Computed values

| Formula | Symmetry | Case | Theory | Remark | Result |
|---|---|---|---|---|---|
| monoclinic HfO2 | - | Lu_Hf–Li_i complex, charge +1, spin 1/2, about C1 symmetry, nucleus: O with 3 Hf at 2.05 to 2.15 Å, 2.7 Å from the atom with the most spin | r²SCAN on HSE06 geometries | - | ¹⁷O C_Q 0.81 MHz; ∫(ρ↑ − ρ↓) dV over the atom's Voronoi cell 0.059 electrons |
| β-Ga2O3 | C2/m | Fe on Ga's site next to Zn on Ga's site, charge +2, spin 3, on the Ga site with 4 O at a mean 1.84 Å and the Ga site with 6 O at a mean 2.00 Å, about C1 symmetry, nucleus: O with 3 Ga at 1.87 to 2.04 Å, 5.77 Å from the atom with the most spin | DD-PBE0 on HSE06 geometries | the ground state is unsure; the sign means little, as η is near 1 | ¹⁷O C_Q 0.71 MHz |
| zircon (ZrSiO4) | - | P_Si–Y_Zr complex, charge +1, spin 1/2, about Cs symmetry, nucleus: O with 1 Si at 1.60 Å and 2 Zr at 2.15 to 2.30 Å, 2.67 Å from the atom with the most spin, mean of 2 alike | hybrid DFT (HSE06) | the sign means little, as η is near 1 | ¹⁷O C_Q -2.36 MHz; η_Q 0.99 |
| MgO | - | point defect Hg_Mg, charge -1, spin 1/2, about Oh symmetry, nucleus: O with 5 Mg at 1.93 to 2.12 Å and 1 Hg at 2.36 Å, 2.36 Å from the atom with the most spin, mean of 6 alike | r²SCAN on HSE06 geometries | - | ¹⁷O C_Q 0.21 MHz; ∫(ρ↑ − ρ↓) dV over the atom's Voronoi cell 0.084 electrons |
| anatase (TiO2) | - | Al_Ti–F_O complex, charge +1, spin 1/2, about C1 symmetry, nucleus: O with 3 Ti at 1.91 to 2.00 Å, 2.71 Å from the atom with the most spin | r²SCAN on HSE06 geometries | a lower, rearranged state exists | ¹⁷O C_Q -1.03 MHz; ∫(ρ↑ − ρ↓) dV over the atom's Voronoi cell 0.052 electrons |
| rutile SnO2 | - | point defect Cr_Sn, charge +1, spin 1/2, about D2h symmetry, nucleus: O with 1 Cr at 1.89 Å and 2 Sn at 2.15 Å, 1.89 Å from the atom with the most spin, mean of 2 alike | r²SCAN on HSE06 geometries | the ground state is unsure | ¹⁷O C_Q 4.44 MHz; ∫(ρ↑ − ρ↓) dV over the atom's Voronoi cell -0.052 electrons |
| tetragonal TiSrO3 | - | point defect Pt_Ti, charge +1, spin 1/2, about C1 symmetry, nucleus: O with 1 Pt at 1.95 Å, 1 Ti at 2.01 Å and 2 Sr at 2.65 to 2.69 Å, 1.95 Å from the atom with the most spin | r²SCAN on HSE06 geometries | some of the distortion may be the host's own | ¹⁷O C_Q -6.63 MHz; ∫(ρ↑ − ρ↓) dV over the atom's Voronoi cell 0.093 electrons |
| alpha-Al2O3 | R-3c | C on Al's site next to La on Al's site, charge 0, spin 1/2, about C1 symmetry, nucleus: O with 1 C at 1.34 Å and 2 Al at 1.90 to 2.05 Å, 1.34 Å from the atom with the most spin | r²SCAN on HSE06 geometries | - | ¹⁷O C_Q -8.03 MHz; ∫(ρ↑ − ρ↓) dV over the atom's Voronoi cell 0.066 electrons |
| ZnO | - | point defect Ir_Zn, charge +2, spin 1/2, about Cs symmetry, nucleus: O with 4 Zn at 1.94 to 1.98 Å, 3.93 Å from the atom with the most spin | DD-PBE0 on HSE06 geometries | sensitive to the k-mesh | ¹⁷O C_Q 0.35 MHz; ∫(ρ↑ − ρ↓) dV over the atom's Voronoi cell 0.005 electrons |
| ZrHfO4 | Pc | point defect Cr_Hf, polar orthorhombic phase, Hf and Zr in alternate (001) planes, charge -2, spin 2, about C1 symmetry, nucleus: O with 2 Zr at 2.06 to 2.18 Å and 1 Hf at 2.11 Å, 2.5 Å from the atom with the most spin | PBEsol on HSE06 geometries | the sign means little, as η is near 1 | ¹⁷O C_Q 1.24 MHz |
| α-quartz SiO2 | - | S_O–V_O complex, charge +1, spin 1/2, about C1 symmetry, nucleus: O with 2 Si at 1.61 Å, 4.64 Å from the atom with the most spin | r²SCAN on HSE06 geometries | this charge is never the stable one | ¹⁷O C_Q -5.15 MHz; ∫(ρ↑ − ρ↓) dV over the atom's Voronoi cell 0.011 electrons |
| HfSiO4 | I4_1/amd | B_Si–Y_Hf complex, charge -1, spin 1/2, about Cs symmetry, nucleus: O with 1 Si at 1.63 Å and 2 Hf at 2.12 to 2.24 Å, 4.56 Å from the atom with the most spin, mean of 2 alike | r²SCAN on HSE06 geometries | the sign means little, as η is near 1 | ¹⁷O C_Q -2.58 MHz |
| monoclinic ZrO2 | P2_1/c | Ga_Zr–V_O complex, charge -2, spin 1/2, on the O site with 3 Zr at a mean 2.09 Å, about C1 symmetry, nucleus: O with 4 Zr at 2.14 to 2.28 Å, 2.21 Å from the atom with the most spin | r²SCAN on HSE06 geometries | - | ¹⁷O C_Q -0.37 MHz; ∫(ρ↑ − ρ↓) dV over the atom's Voronoi cell 0.064 electrons |
| bixbyite In2O3 | Ia-3 | point defect Bi_In, charge +1, spin 1/2, on the In site with 6 O at a mean 2.19 Å, about C2 symmetry, nucleus: O with 3 In at 2.17 to 2.26 Å and 1 Bi at 2.23 Å, 2.23 Å from the atom with the most spin, mean of 2 alike | DD-PBE0 on HSE06 geometries | the sign means little, as η is near 1 | ¹⁷O C_Q -2.49 MHz |
| InGaZnO4 | P2/m | W on In's site next to a vacancy of In, Ga and Zn ordered in rows, charge -1, spin 1/2, on the In site with 6 O at a mean 2.19 Å and the In site with 6 O at a mean 2.19 Å, about C1 symmetry, nucleus: O with 1 W at 1.92 Å, 1 Ga at 1.96 Å and 1 In at 2.23 Å, 1.92 Å from the atom with the most spin | r²SCAN on HSE06 geometries | sensitive to the k-mesh | ¹⁷O C_Q 2.69 MHz; ∫(ρ↑ − ρ↓) dV over the atom's Voronoi cell 0.052 electrons |
| bixbyite Y2O3 | - | Al_Y–Ge_Y complex, charge 0, spin 1/2, on the Y site with 6 O at a mean 2.28 Å and the Y site with 6 O at a mean 2.28 Å, about C1 symmetry, nucleus: O with 1 Ge at 1.82 Å and 2 Y at 2.25 to 2.32 Å, 1.82 Å from the atom with the most spin | r²SCAN on HSE06 geometries | this charge is never the stable one | ¹⁷O C_Q -5.28 MHz; ∫(ρ↑ − ρ↓) dV over the atom's Voronoi cell 0.088 electrons |